Q: What does PBE+SOC give for cubic BiKO6Ti2 (space group Fm-3m, #225) (at a pressure of 4 GPa) (remark: doubtful)?
A: The orientationally averaged effective hole mass (harmonic average) is 1.479 m_e.

Task: estimate the LAK result for InGaAl2Sb4 (space group P1) (P1 order with 54% unlike pairs).
Answer: orientationally averaged effective hole mass (harmonic average) 0.147 m_e

Task: estimate the DFT-PBE result for CaF2 (space group Fm-3m) (+0.5% biaxial strain in the (001) plane) (remark: doubtful).
Answer: orientationally averaged effective hole mass (harmonic average) 2.024 m_e

Task: estimate the AM05 result for tetragonal Al2BiLaO6 (space group I-42m, #121) (remark: doubtful).
Answer: orientationally averaged effective hole mass (harmonic average) 1.465 m_e

Q: What does DFT-PBE give for tetragonal F4KMnRb (space group I4mm, #107) ((100) biaxial strain, ε = -1.5%)?
A: The orientationally averaged effective hole mass (harmonic average) is 1.252 m_e, the largest atomic spin magnetic moment is 4.460 μ_B, the energy relative to the unstrained structure is 2.425 meV atom⁻¹ and the average in-plane stress (σxx + σyy)/2 (tensile > 0) is -1.311 GPa.

Task: estimate the DFT (r2SCAN) result for monoclinic N3Sc2Y (space group P2/m, #10).
Answer: orientationally averaged effective hole mass (harmonic average) 0.353 m_e

Q: What does DFT-PBEsol give for ZnSnPbCl6 (space group P312) (on the lattice of CdSnPbCl6) (remark: doubtful)?
A: The orientationally averaged effective hole mass (harmonic average) is 0.706 m_e.

Task: estimate the DFT (r2SCAN) result for Sr2CaMoO6 (space group Fm-3m) (remark: doubtful).
Answer: orientationally averaged effective hole mass (harmonic average) 1.590 m_e